Simulation summary

Calculations on orthorhombic Ta2CaN4 (space group #62) with r²SCAN, of the electrons alone, at long wavelengths yield a RI of 3.086 and a n_max − n_min of 0.408. With r²SCAN+rVV10, we obtain for Tl2SeO3 (space group P321) a mh* along the heaviest direction of 1.80 m0, a vertical energy spacing from the valence band edge to the next band below of 0.60 eV, a minimum energy separation to the next conduction band for states near the CBM of 0.32 eV, a closest approach in energy of the top valence band to the next lower band around the VBM of 0.53 eV, a larger of the average electron and hole effective masses of 0.91 m0 and a ⟨m*⟩(heavier carrier)/⟨m*⟩(lighter carrier) of 1.17. Calculations on tetragonal Pb2Mg2Ba (space group #129) with r²SCAN+rVV10 yield a theoretical density of 6.64 g/cm3, an energy above the lowest-energy combination of other phases of -43 meV/atom, a cohesive energy of 2.92 eV/atom and a DOS(EF) of 0.236 per eV per atom. In experiments on Pb2Mg2Ba (P4/nmm), the density is 6.5 g/cm³ (CaBe2Ge2 type, measured density). Calculations on tetragonal Ir2SrAs2 (space group #139) with PBEsol yield a theoretical density of 10.52 g/cm3 and a DOS(EF) of 0.42 per eV per atom. Calculations on rhombohedral Bi2Pb3Se6 (space group #166) with r²SCAN+rVV10 yield a total magnetic moment per atom of 0.00 Bohr magnetons per atom. With r²SCAN, we obtain for hexagonal MgCN2 (space group #194) a total magnetic moment per atom of 0.00 Bohr magnetons per atom. Calculations on hexagonal BaLiSb (space group #194) (element: Ba) with r²SCAN+rVV10 yield a lowest phonon frequency among zone-center optical and cell-doubling modes (dispersion-corrected r2SCAN) of 36 cm-1. Calculations on trigonal NH4In2I3 (space group #156) (gap: HSE06, wavelength: 1064, thickness: 500) with r²SCAN with independent particles and HSE06's gap, at long wavelengths yield a static refractive index in the independent-particle approximation of 2.43 and an independent-particle birefringence Δn in the long-wavelength limit of 0.031. Calculations on cubic NaH (space group #216) with r²SCAN yield a dh of 0.0 pC/N, a maximum shear piezoelectric coefficient of 27.8 pC/N and a largest squared coupling factor of the thickness-shear mode of 17.3 %. With PBEsol, we obtain for SnV2C MAX phase an enthalpy of formation of -0.42 eV/atom. Calculations on tetragonal NiP4 (space group #88) with r²SCAN yield a total magnetic moment per atom of 0.00 Bohr magnetons per atom. Calculations on rock-salt TbAs with phonons alone in PBEsol, at 300 K yield an electron λ_mfp(300 K) of 27.2 nm. With HSE06, we obtain for KSbTe2 (space group Fdd2) a computed bandgap energy of 1.36 eV. Calculations on monoclinic KZnBH4Cl2 (space group #11) with r²SCAN+rVV10 yield a volume of 16.3 A^3/atom. With r²SCAN, we obtain for Cs3Ta(O2)4 (space group I-42m) a total magnetic moment per atom of 0.00 Bohr magnetons per atom. With r²SCAN+rVV10, we obtain for orthorhombic SiTe (space group #36) a theoretical density of 4.51 g/cm3 and a cohesive energy of 3.68 eV/atom. With r²SCAN+rVV10, we obtain for monoclinic TaSnCuS5 (space group #11) a minimum energy separation to the next conduction band for states near the CBM of 0.05 eV, a closest approach in energy of the top valence band to the next lower band around the VBM of 0.13 eV, an in-plane m*h,min of 0.47 m0 and a hole mass anisotropy ratio m*_max/m*_min in the layer plane of 18.9. With r²SCAN+rVV10, we obtain for Tl2PbI4 (space group Cmmm) a theoretical density of 5.77 g/cm3, an energy above the lowest-energy combination of other phases of 43 meV/atom and a cohesive energy of 2.64 eV/atom. With r²SCAN, we obtain for Li3Zn (space group R-3m) an enthalpy of formation of -0.09 eV/atom. With r²SCAN+rVV10, we obtain for tetragonal Rh2RbP2 (space group #129) an enthalpy of formation of -0.55 eV/atom. Calculations on hexagonal LaF3 (space group #194) with G0W0 with the Bethe-Salpeter equation (from r²SCAN) yield a G0W0-BSE energy of the first direct exciton of 10.56 eV and a computed excitonic binding energy entering the optical bandgap of 1.01 eV. With linear response in PBEsol, we obtain for tetragonal CuZrGeAs (space group #129) an electron-phonon coupling constant λ of 0.13. With HSE06, we obtain for Ag2ZnP2O7 (space group P42/mnm) a computed min. direct gap of 4.04 eV. Calculations on orthorhombic ZrAs2 (space group #62) with r²SCAN yield an enthalpy of formation of -0.96 eV/atom.